{"formula": "V3Rh3Pt2", "sg": "Immm", "xc": "r²SCAN", "calculated band gap [eV]": 0.00}
{"formula": "KTl2TiBr6", "sg": "P-1", "xc": "r2SCAN+U+rVV10", "formation energy [eV/atom]": -1.34}
{"formula": "Sr2PtAmO6", "sg": "P21/c", "xc": "r²SCAN", "hole mass (along a) [m_e]": 1.7, "hole mass (along b) [m_e]": 2.5, "hole mass (normal to the ab plane) [m_e]": 14}
{"formula": "PbNiIn2O6", "sg": "R3", "xc": "r2SCAN+U shifted to the HSE06 gap", "refractive index at 589 nm (across c)": 2.37, "refractive index at 589 nm (along c)": 2.34}